DFT results

Compound & System & Method & Remark & Relative energy (polar Pca2_1 phase = 0) [meV per formula unit] \\
\hline
Hf$_{0.5}$Zr$_{0.5}$O$_{2}$:Y,H (Pbcn, Y cation fraction 3.12%, H anion fraction 1.56%) & cell and ions relaxed to zero stress, single Zr$_{16}$Hf$_{15}$YO$_{63}$H SQS cell & DFT-r2SCAN & not checked against measurements & 56.5 \\